Calculated properties

Crystal  Space group  System  Functional  Remark  Result
NdNi2P2  I4/mmm  -  PBEsol+DMFT  -  maximum PM-phase persistent d-shell moment 0.043 μ_B; maximum short-time (τ = 0) d-shell moment 0.972 μ_B
HgRhF6  R-3, rhombohedral  neutral Hg_i, 32-site supercell  PBEsol+DMFT  doubtful: the result may have an error that comes from the set-up or the analysis  maximum PM-phase persistent d-shell moment 0.024 μ_B; maximum short-time (τ = 0) d-shell moment 0.875 μ_B
Ni5Al  P-62m, hexagonal  Hg_Al, 1/6 substitution  PBEsol+DMFT  -  maximum PM-phase persistent d-shell moment 0.218 μ_B; maximum short-time (τ = 0) d-shell moment 1.020 μ_B
Mg2TiGa  P4/mmm, tetragonal  neutral Ga_Mg, 32-site supercell  PBEsol+DMFT  -  maximum PM-phase persistent d-shell moment 0.477 μ_B; maximum short-time (τ = 0) d-shell moment 1.806 μ_B
MnBr2  P6_3mc, hexagonal  atomically thin sheet, 1L  PBEsol+DMFT  -  maximum PM-phase persistent d-shell moment 4.869 μ_B; maximum short-time (τ = 0) d-shell moment 4.882 μ_B
full-Heusler Co2FeAl  -  Sn_Fe, 1/8 substitution  PBEsol+DMFT  -  maximum PM-phase persistent d-shell moment 2.583 μ_B; maximum short-time (τ = 0) d-shell moment 2.791 μ_B
PtNi2Ag3O6  C2/m, monoclinic  neutral Ni_Ag (site 1 of 2), 36-site supercell  PBEsol+DMFT  -  maximum PM-phase persistent d-shell moment 1.818 μ_B; maximum short-time (τ = 0) d-shell moment 1.891 μ_B
TiAgAl2  P4/mmm, tetragonal  -  PBEsol+DMFT  -  maximum PM-phase persistent d-shell moment 0.221 μ_B; maximum short-time (τ = 0) d-shell moment 1.630 μ_B
Sc3Fe8Ga  R3m, rhombohedral  Pt_Fe (site 2 of 4), x_Pt = 4.17%  PBEsol+DMFT  -  maximum PM-phase persistent d-shell moment 1.119 μ_B; maximum short-time (τ = 0) d-shell moment 2.053 μ_B
Fe2PtCo4Ni2  C2/m, monoclinic  -  PBEsol+DMFT  -  maximum PM-phase persistent d-shell moment 2.137 μ_B; maximum short-time (τ = 0) d-shell moment 2.543 μ_B
ZrCo4Au  F-43m, cubic  -  PBEsol+DMFT  -  maximum PM-phase persistent d-shell moment 0.705 μ_B; maximum short-time (τ = 0) d-shell moment 1.565 μ_B
Fe5Pt2Ni  Pbam, orthorhombic  neutral V_Ni, 32-site supercell  PBEsol+DMFT  -  maximum PM-phase persistent d-shell moment 2.489 μ_B; maximum short-time (τ = 0) d-shell moment 2.752 μ_B
orthorhombic YNiO3  -  (001) surface, thickness t = 5.1 Å  PBEsol+DMFT  -  maximum PM-phase persistent d-shell moment 0.990 μ_B; maximum short-time (τ = 0) d-shell moment 1.369 μ_B
rhombohedral CrCl3  R-3  sheet, 1 layer  PBEsol+DMFT  -  maximum PM-phase persistent d-shell moment 3.046 μ_B; maximum short-time (τ = 0) d-shell moment 3.210 μ_B
Ru5Ir4  I4/mmm, tetragonal  (100) surface, thickness t = 8.0 Å  PBEsol+DMFT  -  maximum PM-phase persistent d-shell moment 0.327 μ_B; maximum short-time (τ = 0) d-shell moment 1.651 μ_B; quasi-particle mass in units of the bare band mass 1.187
Hf2TiN2  C2/m  (001) surface, 5.6 Å film  PBEsol+DMFT  -  maximum PM-phase persistent d-shell moment 0.220 μ_B; maximum short-time (τ = 0) d-shell moment 1.510 μ_B; quasi-particle mass in units of the bare band mass 1.150